| Formula | Space group | System | Theory | Remark | Result |
|---|---|---|---|---|---|
| baddeleyite-type HfO2 | - | Li-Si pair (Li(i)–Si(Hf)) | r²SCAN | - | metastable (+1/0) level relative to the valence band maximum 3.89 eV; metastable acceptor ionization energy (0/-1) 3.76 eV |
| α-Al2O3 | - | F on the O site (F(O)) | r²SCAN | - | metastable (+1/0) level relative to the valence band maximum 7.26 eV; metastable acceptor ionization energy (0/-1) 6.31 eV |
| Si2N2O | Cmc21 | interstitial H next to interstitial H | r²SCAN | - | metastable (+2/+1) level relative to the valence band maximum 2.70 eV |
| bixbyite In2O3 | - | N-C pair (N(O)–C(O)) | r²SCAN | C_O–N_O(+5) may not be converged | metastable (+5/+4) level relative to the valence band maximum 0.62 eV |